crystal  space group  case  theory  theoretical band gap [eV]
Cd2Hg3STe4  Cm, monoclinic  -0.8% uniaxial deformation along [010]  PBEsol0+SOC  0.70
Ti2TaNbCu8  C2/m, monoclinic  under biaxial strain of +2% in the (010) plane  WC  0.00